Computed values

Q: What does r²SCAN ΔSCF on HSE06 geometries give for a Ge atom (bonded to 3 Ge at 2.46 to 2.52 Å; 0.0 Å from the defect's centre; 0.6 Å into the Ge from the interface) at a Ge dangling bond (backed by three Ge) (charge -1; 0.6 Å into the Ge from the interface) in a stack of GeO2 on Ge(001) (remark: atoms' shifts narrowly missed their lab check; one small model of the interface)?
A: The binding-energy shift of the Ge 2p photoemission line from its mean position in the defect-free Ge interior is -1.08 eV.

Q: What does HSE06 ΔSCF on r²SCAN geometries give for the Ge–Al complex (Ge_La–Al_La) in hexagonal La2O3 in P-3m1, no. 164 (charge -3, atom: Ge with 2 O at 1.96 to 2.09 Å and 1 La at 3.24 Å, part of the defect) (remark: such values missed their lab check)?
A: The Ge 2p core-level binding energy shift relative to substitutional Ge on the La site in charge state +1 is -2.83 eV.

Task: estimate the r²SCAN ΔSCF result for the Ti–Ge complex (Ti_Zr–Ge_Zr) in monoclinic ZrO2 (charge -2, atom: Ge with 3 O at 1.92 to 2.02 Å, part of the defect) (remark: such values missed their lab check).
Answer: Ge 2p core-level binding energy shift relative to substitutional Ge on the Zr site in charge state 0 -2.05 eV, Ge 2p initial-state CLS vs. Ge_Zr (q = 0) -2.00 eV and Ge 2p XPS shift due to final-state effects (referenced to germanium substituting for zirconium in the 0 charge state) -0.05 eV

Q: What does PBEsol ΔSCF on HSE06 geometries give for a Ge atom (bonded to 1 P at 2.40 Å and 3 Ge at 2.45 to 2.48 Å; bonded to the added P; 2.0 Å into the Ge from the interface) at a Ge dangling bond (backed by two Ge and one O) with P in place of the Ge (charge 0; 0.6 Å into the Ge from the interface) in a stack of SiO2 on Ge(001) (remark: atoms' shifts narrowly missed their lab check; one small model of the interface)?
A: The Ge 2p core-level shift relative to the same atom in the defect-free structure is 0.08 eV, the initial-state Ge 2p binding energy shift relative to the same atom in the defect-free structure is 0.08 eV and the final-state (screening) contribution to the Ge 2p binding energy shift relative to the same atom in the defect-free structure is 0.00 eV.